Simulation summary

| compound | symmetry | system | theory | remark | result |
|---|---|---|---|---|---|
| Cr3GaC2 | P63/mmc | - | r²SCAN | - | density of states within about 0.4 eV of the Fermi energy 0.448 states/eV per atom; near-EF spin polarization 44.31 %; G_VRH 112.3 GPa; Hill Young's modulus EH 279.1 GPa; elastic constant C11 347.2 GPa; elastic constant C12 117.3 GPa |
| ZnTaNbSb3 | I212121 | - | r²SCAN | - | density of states within about 0.4 eV of the Fermi energy 0.372 states/eV per atom |
| SrBi2S4 (strontium bismuth sulfide) | R-3m, rhombohedral | R-3m order with 20% unlike pairs | rev-vdW-DF2 | - | density of states within about 0.4 eV of the Fermi energy 0.578 states/eV per atom; energy measured from that of the R-3m ordering with an unlike-pair fraction of 40% 169.8 meV/atom |
| Sc6Mn3AlGa2C3 | C2/m | -0.8% uniaxial strain along [100] | r²SCAN | - | density of states within about 0.4 eV of the Fermi energy 0.365 states/eV per atom; total energy per atom referenced to zero strain 0.625 meV/atom; axial stress under uniaxial loading (tensile positive) -1.637 GPa |
| NiAgB2F8 | P-3m1, trigonal | - | r²SCAN | doubtful: the average over energy may be far from the value at the Fermi level itself, and can even change the other way | density of states within about 0.4 eV of the Fermi energy 0.301 states/eV per atom |
| Hf3Ta5N8 (hafnium tantalum nitride) | Amm2, orthorhombic | - | HSE06 | - | density of states within about 0.4 eV of the Fermi energy 0.264 states/eV per atom |
| SrRh6Sn3As (strontium rhodium tin arsenide) | P-6m2, hexagonal | +6.75% shear strain between [11-20] and [1-100] | r²SCAN | - | density of states within about 0.4 eV of the Fermi energy 0.431 states/eV per atom; total energy per atom referenced to zero strain 15.58 meV/atom; shear component of the stress tensor 4.122 GPa |
| La5As3 (lanthanum arsenide) | P63/mcm, hexagonal | - | PBEsol | - | density of states within about 0.4 eV of the Fermi energy 0.981 states/eV per atom |
| Pd2PtNi3 intermetallic | R-3m, rhombohedral | on the lattice of Co2PtNi3 | PBEsol | - | density of states within about 0.4 eV of the Fermi energy 1.460 states/eV per atom; near-EF spin polarization -43.57 %; highest spin moment of any atom 0.702 μB |
| Sn3In6Te11Se | Cm | - | TASK | - | density of states within about 0.4 eV of the Fermi energy 0.203 states/eV per atom |
| Hf3Ti3Ru4Ir2 intermetallic | P4/mmm, tetragonal | - | HSE06 | - | density of states within about 0.4 eV of the Fermi energy 0.464 states/eV per atom |
| Y2Ru3RhB4C2 | C222, orthorhombic | on the lattice of Y2Co3RhB4C2 | r²SCAN | doubtful: the average over energy may be far from the value at the Fermi level itself, and can even change the other way | density of states within about 0.4 eV of the Fermi energy 0.584 states/eV per atom |
| UIrSi (uranium iridium silicide) | Pnma, orthorhombic | +1.5% biaxial strain in the (001) plane | LDA+SOC | - | density of states within about 0.4 eV of the Fermi energy 1.830 states/eV per atom; highest spin moment of any atom 0.523 μB; maximum absolute local orbital moment 0.593 μB |
| Ga4NbSe8 (gallium niobium selenide) | C2/m, monoclinic | - | N12 | - | density of states within about 0.4 eV of the Fermi energy 0.239 states/eV per atom |
| RuZr5N5 (ruthenium zirconium nitride) | C2/m, monoclinic | +3% uniaxial strain along [100] | rMS-RPBEl | - | density of states within about 0.4 eV of the Fermi energy 0.510 states/eV per atom |
| NbIrSi (niobium iridium silicide) | Pnma, orthorhombic | on the lattice of ZrIrSi | r²SCAN | - | density of states within about 0.4 eV of the Fermi energy 0.400 states/eV per atom; G_VRH 98.61 GPa; Hill Young's modulus EH 249.8 GPa; polycrystalline Poisson's ratio ν (Hill average) 0.267; polycrystalline P-wave velocity 5.354 km s⁻¹; polycrystalline transverse sound velocity 3.020 km s⁻¹ |
| VNi3Se4 (vanadium nickel selenide) | P-43m, cubic | - | PBEsol | - | density of states within about 0.4 eV of the Fermi energy 0.859 states/eV per atom |
| TiNb2MoS8 | Imm2 | at 1.5 GPa | LDA | - | density of states within about 0.4 eV of the Fermi energy 0.654 states/eV per atom |
| V5Co6Si | Cmmm | - | r²SCAN | - | density of states within about 0.4 eV of the Fermi energy 0.571 states/eV per atom; near-EF spin polarization 83.71 %; highest spin moment of any atom 1.397 μB |
| Pd7GeSi6 | P4/mmm, tetragonal | on the lattice of Co7GeSi6 | r²SCAN | - | density of states within about 0.4 eV of the Fermi energy 0.213 states/eV per atom |
| ZrCo2Ge3 (zirconium cobalt germanide) | I4/mmm, tetragonal | -2% biaxial strain in the (001) plane | PBEsol | - | density of states within about 0.4 eV of the Fermi energy 0.663 states/eV per atom; total energy per atom referenced to zero strain 9.477 meV/atom; average in-plane stress (tensile positive) -4.745 GPa |
| PdPt3Si4 (palladium platinum silicide) | Pm, monoclinic | - | PBEsol | - | density of states within about 0.4 eV of the Fermi energy 0.250 states/eV per atom |
| HfZr3SiC2 | Cmcm | - | HSE03 | - | density of states within about 0.4 eV of the Fermi energy 0.373 states/eV per atom |
| Mn4BC | P4/mbm, tetragonal | - | r²SCAN | - | density of states within about 0.4 eV of the Fermi energy 1.041 states/eV per atom |
| MnZn12 intermetallic | Im-3, cubic | - | OFR2 | - | density of states within about 0.4 eV of the Fermi energy 0.396 states/eV per atom; near-EF spin polarization -11.12 %; highest spin moment of any atom 3.187 μB |
| bismuth oxytelluride | I4/mmm, tetragonal | - | PBEsol+D3 | - | density of states within about 0.4 eV of the Fermi energy 0.075 states/eV per atom |
| nickel digermanide | Cmce, orthorhombic | -2% biaxial strain in the (010) plane | optB88-vdW | - | density of states within about 0.4 eV of the Fermi energy 0.360 states/eV per atom |
| In2SbTe3 | P-3m1 | - | vdW-DF2 | - | density of states within about 0.4 eV of the Fermi energy 0.298 states/eV per atom |
| Mn2AlGaGe2 (manganese aluminum gallium germanide) | Imma, orthorhombic | spins alternating (110) planes | MVS | - | density of states within about 0.4 eV of the Fermi energy 0.447 states/eV per atom; highest spin moment of any atom 3.104 μB |
| Hf3Ta4TiSi4 | Amm2 | +1% biaxial strain in the (001) plane | r²SCAN | - | density of states within about 0.4 eV of the Fermi energy 0.504 states/eV per atom; total energy per atom referenced to zero strain 3.845 meV/atom; average in-plane stress (tensile positive) 3.584 GPa |
| CoAl6 intermetallic | R-3m, rhombohedral | spins alternating (11-20) planes | r²SCAN | - | density of states within about 0.4 eV of the Fermi energy 0.453 states/eV per atom; highest spin moment of any atom 0.793 μB |
| Ba7ScBi2O2 | I4/mmm | on the lattice of Ba7GaBi2O2 | vdW-DF-cx | - | density of states within about 0.4 eV of the Fermi energy 0.866 states/eV per atom |